PBEsol predicts that Fe3Sn2 in R-3m (-3% biaxial strain in the (0001) plane) (remark: doubtful) has a strain energy of 30.18 meV/atom.
HISS predicts that TaAs in I41md (-2% uniaxial strain along [100]) has a strain energy of 5.000 meV/atom and a uniaxial stress σ (positive in tension) of -3.230 GPa.
PET-MAD-S 1.6 (machine-learned potential) predicts that In₂ZnSiO₄ in C2/m, #12 (+3% (001) biaxial strain) has a strain energy of 21.18 meV/atom and a half-trace of the in-plane stress tensor (compression negative) of 8.898 GPa.
MACE-MPA-0 (machine-learned potential) gives Ta₃Nb₄Co₆ in R3̄m, #166 (+0.75% (0001) biaxial strain) a strain energy of 1.928 meV/atom and a half-trace of the in-plane stress tensor (compression negative) of 2.842 GPa.
PBEsol predicts that Ta2Nb2VC5 in R3m (+1.5% biaxial strain in the (0001) plane) (remark: doubtful) has a strain energy of 8.243 meV/atom.
PET-MAD-S 1.6+D3(BJ) (machine-learned potential) gives ordered In₀.₂₅Al₀.₇₅P₀.₅Sb₀.₂₅As₀.₂₅ in Cm, #8 ((100) biaxial strain, ε∥ = +2%, ε⊥ = 0) a strain energy of 9.351 meV/atom and a half-trace of the in-plane stress tensor (compression negative) of 3.008 GPa.
PBEsol predicts that lithium metasilicate in Cmc2₁, #36 (+3.6% strain applied along the [010] axis) has a strain energy of 3.907 meV/atom and a uniaxial stress σ (positive in tension) of 3.837 GPa.
MEAM (force field) gives A15 V₃Co (-2% (110) biaxial strain) a strain energy of 8.856 meV/atom and a half-trace of the in-plane stress tensor (compression negative) of -5.532 GPa.